Simulation summary

| Crystal | System | Theory | In-F distance (breaking bond) [Å] | In-F Mayer bond order (breaking bond) | H-P distance (breaking bond) [Å] | H-P Mayer bond order (breaking bond) | In-P distance (forming bond) [Å] | In-P Mayer bond order (forming bond) |
|---|---|---|---|---|---|---|---|---|
| transition state for the gas-phase protolysis reaction InF3 + PH3 → In(PH2)F2 + HF | on the singlet potential energy surface | ωB97X-D3(BJ) | 2.16 | 0.42 | 1.62 | 0.60 | 2.49 | 0.78 |